Calculated properties

r2SCAN+rVV10 run on Pmc21 ScAlN2(100) [wurtzite (11-20)] on P-4m2 InGaSb2(100) [zincblende (110)] finished: work of separation = 0.830 J/m², shortest distance across = 1.91 Å, interface dipole = -0.184 eV
r2SCAN+rVV10 run on tetragonal Hf2Ge(211) deposited on monoclinic MgWO4(010) (remark: this method failed a lab check: work of separation) finished: work of separation = 1.46 J/m²
r2SCAN+rVV10 run on tetragonal W2B(001) deposited on cubic Cu(100) finished: work of separation = 4.71 J/m², shortest distance across = 2.59 Å, contact potential = 0.471 eV
r2SCAN+rVV10 run on cubic Ta(110) deposited on rhombohedral BaTiO3(11-20) (remark: this method failed a lab check: work of separation) finished: work of separation = 2.20 J/m²
r2SCAN+rVV10 run on cubic Xe(110) deposited on orthorhombic RuAl2(111) finished: work of separation = 0.108 J/m², shortest distance across = 4.10 Å, interface dipole = -0.147 eV
r2SCAN+rVV10 run on cubic TlBr(100) deposited on tetragonal Ba2ZrS4(001) finished: work of separation = 0.287 J/m², shortest distance across = 2.91 Å, interface dipole = -0.0978 eV
r2SCAN+rVV10 run on rhombohedral Al2O3(01-12) deposited on tetragonal Ba2ZnN2(110) finished: work of separation = 1.20 J/m², shortest distance across = 1.91 Å, interface dipole = 1.93 eV
r2SCAN+rVV10 run on orthorhombic PdSi(111) deposited on W(110) (Im-3m) finished: work of separation = 4.57 J/m², shortest distance across = 2.53 Å, contact potential = -0.108 eV
r2SCAN+rVV10 run on cubic NdCd(110) deposited on cubic LaNi2(110) finished: work of separation = 2.44 J/m², shortest distance across = 2.65 Å, contact potential = 0.373 eV
r2SCAN+rVV10 run on tetragonal HfO2(001) deposited on tetragonal Cu2CdSnS4(001) finished: work of separation = 0.346 J/m², shortest distance across = 2.15 Å, interface dipole = -0.342 eV
r2SCAN+rVV10 run on hexagonal Ta4AlC3(0001) deposited on cubic ZnSe(110) (remark: this method failed a lab check: work of separation) finished: work of separation = 2.23 J/m²
r2SCAN+rVV10 run on P2/c ZnWO4(110) on R-3c InF3(10-14) finished: work of separation = 1.67 J/m², shortest distance across = 1.99 Å, interface dipole = -1.22 eV
r2SCAN+rVV10 run on cubic ZnS(110) deposited on orthorhombic Sc2S3(001) finished: work of separation = 1.21 J/m², shortest distance across = 2.32 Å, interface dipole = 0.603 eV
r2SCAN+rVV10 run on cubic Pt(111) deposited on hexagonal Ho(0001) finished: work of separation = 5.46 J/m², shortest distance across = 2.61 Å, contact potential = 2.53 eV
r2SCAN+rVV10 run on cubic FeNi3(111) deposited on cubic Au(111) finished: work of separation = 3.13 J/m², shortest distance across = 2.50 Å, contact potential = -0.195 eV
r2SCAN+rVV10 run on cubic Ar(110) deposited on tetragonal CuGaS2(110) finished: work of separation = 0.177 J/m², shortest distance across = 3.40 Å, interface dipole = -0.283 eV
r2SCAN+rVV10 run on W(110) (Im-3m) deposited on monoclinic ZrTe3(001) finished: work of separation = 1.80 J/m², shortest distance across = 2.77 Å, contact potential = -0.142 eV
r2SCAN+rVV10 run on rhombohedral KNdS2(10-11) deposited on cubic Si(110), fit 3 finished: work of separation = 1.04 J/m², shortest distance across = 2.10 Å, interface dipole = -2.14 eV
r2SCAN+rVV10 run on Fm-3m Pt(111) on P42/mnm SnO2(101) (remark: this method failed a lab check: work of separation) finished: work of separation = 2.29 J/m²
r2SCAN+rVV10 run on tetragonal Ba4Sb2O(001) deposited on tetragonal CdGeAs2(100) finished: work of separation = 0.868 J/m², shortest distance across = 2.71 Å, interface dipole = -0.951 eV
r2SCAN+rVV10 run on Cmcm La3TaO7(001) on I-42d CuInS2(110) finished: work of separation = 1.05 J/m², shortest distance across = 2.08 Å, interface dipole = -1.90 eV
r2SCAN+rVV10 run on cubic ZnSe(100) deposited on hexagonal ZnS(10-10) [4H polytype] finished: work of separation = 0.556 J/m², shortest distance across = 2.28 Å, interface dipole = -0.252 eV
r2SCAN+rVV10 run on F-43m SiC(110) on Pnma LaLuO3(001) finished: work of separation = 2.36 J/m², shortest distance across = 1.67 Å, interface dipole = 2.26 eV
r2SCAN+rVV10 run on tetragonal AgLaOS(001) deposited on cubic Ge(110), fit 3 finished: work of separation = 1.17 J/m², shortest distance across = 2.50 Å, interface dipole = -0.617 eV
r2SCAN+rVV10 run on cubic Au(110) deposited on cubic In2O3(110) (remark: this method failed a lab check: work of separation) finished: work of separation = 1.27 J/m²
r2SCAN+rVV10 run on Pnma PrScO3(001) on F-43m CdS(110) finished: work of separation = 1.28 J/m², shortest distance across = 2.26 Å, interface dipole = -1.00 eV
r2SCAN+rVV10 run on cubic KCl(100) deposited on cubic CsH(100) finished: work of separation = 0.343 J/m², shortest distance across = 3.00 Å, interface dipole = 1.22 eV
r2SCAN+rVV10 run on rhombohedral Ba3Nb2O8(0001) deposited on rhombohedral CaCO3(0001) finished: work of separation = 1.28 J/m², shortest distance across = 2.21 Å, interface dipole = -1.20 eV
r2SCAN+rVV10 run on cubic YPt3(100) deposited on tetragonal Ba3In2O6(001) (remark: this method failed a lab check: work of separation) finished: work of separation = 2.25 J/m²
r2SCAN+rVV10 run on hexagonal Ti(0001) deposited on tetragonal ZnGeP2(110) (remark: this method failed a lab check: work of separation) finished: work of separation = 3.38 J/m²
r2SCAN+rVV10 run on R-3m RbLaS2(0001) on P-3m1 HfS2(0001) finished: work of separation = 0.291 J/m², shortest distance across = 3.23 Å, interface dipole = -2.97 eV
r2SCAN+rVV10 run on rhombohedral Bi2Te2S(0001) deposited on cubic ZnS(110) finished: work of separation = 0.256 J/m², shortest distance across = 3.26 Å, interface dipole = -0.356 eV